Simulation summary

With PET-MAD-S 1.6 (machine-learned potential), we obtain for Ba4SbTe2Cl in I4/mmm a formation enthalpy of -2.06 eV atom⁻¹.
With optB88-vdW, we obtain for AuRuHf2 in Fm-3m (remark: without LO-TO splitting) a maximum zone-center phonon frequency (no LO-TO splitting) of 125 cm^-1.
Calculations on Sc2SeTe in R3m with optPBE-vdW yield a volume per atom of 23.5 Å³ per atom.
With DFT (r2SCAN), we obtain for CdLi2GeBr6 in R3 (on the lattice of Li2CdSnBr6) (remark: without LO-TO splitting) a maximum zone-center phonon frequency (no LO-TO splitting) of 214 cm^-1.